CsAu3 (space group R-3m), (10-14) surface by r2SCAN+rVV10 => surface energy σ 0.60 J/m2
VO(SO4) (space group P4) by r2SCAN+U => maximum magnetic moment on an individual atom 0.73 μ_B, Js 0.15 T, ferromagnetic stabilization energy relative to the lowest competing magnetic order 1 meV per magnetic atom
Cu2CdSnSe3S (space group Cm) by Boltzmann equation in r2SCAN (remark: without scattering by electrons) => anisotropy factor κ_lat(max)/κ_lat(min) at T = 300 K from the BTE with the r2SCAN meta-GGA 1.21, worst-direction phonon thermal conductivity kph at 300 K (Boltzmann transport, r2SCAN) 4.46 W/m·K, Tr(κL)/3 (r2SCAN, T = 300 K) 4.85 W/m·K
Sm3O3(AsO4) (space group P21/c), temperature: 300 by r²SCAN => lattice thermal conductivity along the c axis at 300 K (BTE, r2SCAN) 3.42 W/m·K
Er2Mo2O7 (space group I41/a) by r2SCAN+U (remark: 4f levels left out) => calculated minimum direct energy gap 1.28 eV, calculated energy gap including spin-orbit interaction 0.87 eV
scheelite-type PWO, temperature: 300 by Boltzmann equation in r2SCAN+U => average lattice thermal conductivity at 300 K from the Boltzmann transport equation with r2SCAN+U 1.46 W/m·K, lowest directional κL at 300 K (r2SCAN+U, phonon BTE) 1.37 W/m·K, ratio of κph along the most conductive direction to that along the least conductive (300 K, Boltzmann equation, r²SCAN+U) 1.10, mean relative phonon linewidth at 300 K (BTE, r2SCAN+U) 4.18 %, relative contribution of phonon coherences to the lattice thermal conductivity at 300 K (BTE, r2SCAN+U) 22.02 %
Os11IrSi12 (space group P4/mmm) by r2SCAN, at 300 K with vibrations => V(300 K) from r2SCAN with phonon contributions 12.80 A^3/atom
Ce2AuP2O (space group P-1) by r²SCAN (remark: without scattering by spins) => lattice thermal conductivity κa at 300 K from r2SCAN BTE calculations 4.34 W/m·K, κph(300 K) parallel to b from the Peierls–Boltzmann equation at the r²SCAN level 2.57 W/m·K, lattice thermal conductivity along the c axis at 300 K (BTE, r2SCAN) 2.05 W/m·K, r2SCAN-BTE orientationally averaged lattice thermal conductivity at 300 K in the isotopically pure limit 2.89 W/m·K, r2SCAN Boltzmann-transport lattice thermal conductivity κl along the best-conducting direction at 300 K 4.36 W/m·K
Zr7N6H2 (space group R-3m) by linear response in PBEsol => EPC constant λ 0.54
trifluorosulfonium tetrafluoroborate ((SF3)(BF4)) (space group P23) by HSE06+D3 => E_f -2.30 eV atom⁻¹ [lab value: (SF3)(BF4) (phase not stated): formation enthalpy -2025 kJ/mol (298 K)]
In6Sn5 (space group I4/mmm) by r²SCAN => calculated density 7.26 g/cm³, crystal binding energy relative to isolated atoms 2.69 eV atom⁻¹, Fermi-level density of states 0.48 per eV per atom
magnesium antimonide (Mg3Sb2) (space group I-42d), temperature: 900, bands: hse06, carriers: holes, doping: 19 by perturbation theory (r2SCAN) => ε∞ used in AMSET 8.4